Simulation summary

crystal & space group & functional & formation energy [eV per atom] \\
\hline
ZrScCo4Si4 & Cmmm & DFT-LDA & -0.9 \\